Simulation summary

r²SCAN run on NaPuSeS [No. 160] finished: mean atoms-in-molecules (AIM) charge on Na = 0.87 e, mean atoms-in-molecules (AIM) charge on Pu = 1.78 e, mean atoms-in-molecules (AIM) charge on Se = -1.29 e, mean atoms-in-molecules (AIM) charge on S = -1.35 e